Simulation summary

- SiH4 adsorbed on Si-terminated PtSi(011) (b < a < c) precovered with 5.1 F nm⁻², slab area 1.58 × 10⁻¹⁴ cm² per cell: RPBE//rev-vdW-DF2 (remark: the same calculation in rev-vdW-DF2 missed its lab check on clean surfaces; it may split as it lands) adsorption energy, with more negative values meaning stronger binding 0.29 eV, change in adsorption energy relative to the clean surface (positive = weaker binding) 0.17 eV